Calculated properties

V2SbO6 in P42nm by r2SCAN meta-GGA => largest local magnetic moment (spin contribution) 1.720 μB
Ge7Si in C2/m by DFT-LDA => cell volume per atom 21.5 Å³ per atom
Ga5AlP6 in Pm, +3% equibiaxial strain in (001) by DFT (PBEsol) => electron effective mass 0.18 m_0
ordered VSe0.5Te1.5 in P3m1 by rev-vdW-DF2 => ΔE_f -0.39 eV per atom